formula  symmetry  system  method  WF [eV]
CaAcIn  P6$_3$/mmc  (11$\bar{2}$3) surface plane  PBEsol  2.98
C15 YIr2  Fd-3m  (110) surface  r2SCAN  4.16
Ti5GaSb2  I4/mcm  (100) surface  r2SCAN  4.21
V$_{32}$N$_3$  P2/m  (001) surface plane  r2SCAN  4.70
L10 MnGa  -  (100) surface plane  r2SCAN  3.99
DyTl$_3$  Pm$\bar{3}$m  (211) surface plane  r2SCAN  3.72
Sc2Tc3Si4  P21/c  (21-1) surface  r2SCAN  4.24
Hf2CoP  P21/m  (100) surface, no spin  r2SCAN  4.05
CaRuO$_4$  Cmcm  (010) surface plane  r2SCAN  6.42
Sc3SbS  Pnma  (101) surface  r2SCAN+rVV10  3.22
FeSiB  C2/m  (11$\bar{2}$) surface plane  r2SCAN  4.80
Ti3N2  R-3c  (11-23) surface  r2SCAN+rVV10  4.00
Mo2NiB2  Immm  (121) surface, no spin  r2SCAN  4.55
Mn$_4$Fe$_3$Al  Immm  (114) surface plane  r2SCAN  4.53
Ni$_5$B$_2$  C2/c  (110) surface plane, spin polarization neglected  PBEsol  4.80
LiZr5Te10  P-1  (01-1) surface  r2SCAN+rVV10  4.25
NbVP  Pnma  (001) surface plane  r2SCAN  4.23
Sc$_4$CoRu$_3$  I4/mmm  (211) surface plane  r2SCAN  3.47
Pt2Al  Pmma  (001) surface  r2SCAN  4.69
Ca$_2$Co$_2$Cl  P6$_3$/mmc  (0001) surface plane  r2SCAN  3.55
Cu3GaS4  I-42m  (102) surface  r2SCAN  5.83
SbTe$_2$  P$\bar{3}$m1  (11$\bar{2}$2) surface plane  r2SCAN+rVV10  4.60
Y$_2$Ni$_4$Ga$_3$  Cmce  (101) surface plane, spin polarization neglected  r2SCAN  4.07
Zr5GaSn3  P63/mcm  (10-10) surface  PBEsol  4.38
Ca$_3$Au$_3$In  Pnma  (013) surface plane  PBEsol  3.37
Co$_2$AlSn  Fm$\bar{3}$m  (311) surface plane  r2SCAN  4.32
Sc2NiAg  P4/mmm  (102) surface, no spin  r2SCAN  3.45
TiTaGe  P4/nmm  (001) surface plane  r2SCAN  3.40
CsKSnBi  Pbcm  (120) surface plane  r2SCAN+rVV10  1.86
Sc6ZnTe2  P-62m  (10-10) surface  r2SCAN+rVV10  3.54
LuCu$_2$Ga  P6$_3$/mmc  (10$\bar{1}$2) surface plane  r2SCAN  3.80
Zr$_5$Pb$_3$  P6$_3$/mcm  (10$\bar{1}$0) surface plane  r2SCAN  4.21